Q: What does r2SCAN give for CdHg3Zn2O6 in P3m1 (at 6 GPa)?
A: The lattice constant a is 3.320 Å, the lattice constant c is 18.14 Å, the density is 9.022 g/cm³, the mean distance to the nearest neighbour is 2.036 Å, the shortest distance from Hg to its first shell of neighbours is 2.131 Å and the longest distance from Hg to its first shell of neighbours is 2.253 Å.

Q: What does PBE0@PBE give for monoclinic W$_2$ZnCdO$_8$ in P2 (-1.2% uniaxial strain along [100])?
A: The calculated band gap is 5.4 eV.

Task: estimate the PBE result for Pt3CoGe2Si2 in Pm.
Answer: formation energy -0.5 eV/atom

Q: What does PET-MAD-S 1.6 (machine-learned potential) give for trigonal AlGaScN$_3$ in P3m1?
A: The elastic constant C44 is 125.1 GPa, the Poisson's ratio (Hill average) is 0.239, the longitudinal speed of sound in a polycrystal is 9.076 km/s, the transverse speed of sound in a polycrystal is 5.315 km/s and the elastic Debye temperature is 824.8 K.